DFT results

MgZnO₂ (P4̄m2) / HSE06@PBE / theoretical energy gap: 3.59 eV; vs measured: Mg0.5Zn0.5O (alloy): band gap = 4.5 eV (film, metastable solid solution)
zinc-blende CdTe (F-43m) / GW (G0W0 from PBE) / theoretical energy gap: 1.20 eV; vs measured: band gap = 1.45 eV (298 K)
GePbCSn (P4̄m2) / LDA / theoretical energy gap: 0.00 eV
GaAl₂Sb₃ (I4̄m2) / HSE06@PBE / theoretical energy gap: 1.31 eV